Task: estimate the PBE0-1/3 result for monoclinic In4Al2NSbAs4 in Pm (+1% uniaxial strain parallel to [100]).
Answer: E_strain 0.724 meV per atom and applied uniaxial stress (σ > 0 for tension) 0.905 GPa